Computed values

* F-modified H-Si(111) (originally one H on each top Si, 7.8 F/nm² in place of H), recoil ejection of SiF from the surface, recoil: 7.607 eV to whole SiF, direction: outward normal, Si-Si bonds to surface: 3, depth of group's Si below highest atom: 1.61 Å, cell: 1.15 nm², temperature: 0 K, one trajectory: r2SCAN molecular dynamics F_restoring on SiF at t = 114.76 fs 0.27 eV/Å